DFT results

compound & symmetry & system & observed & theory & result \\
\hline
AlI$_3$ & - & nanosheet & - & r2SCAN meta-GGA & valence band maximum below the vacuum level 6.47 eV \\
Ge$_2$In$_2$O$_5$ & P-3m1 & - & - & rVV10 & computed bandgap energy 0.33 eV \\
Ge$_4$Si$_3$C$_3$ & R3m & at 1.5 GPa & - & GFN1-xTB (tight binding) & atomic volume 16.7 Å³ per atom \\
LiH & Fm-3m & +2% biaxial strain in the (001) plane, other dimensions held & unstrained LiH (Fm-3m): static permittivity = 13.2 (298 K, 6Li isotope) & DFT (PBEsol) & static k value 15.2 \\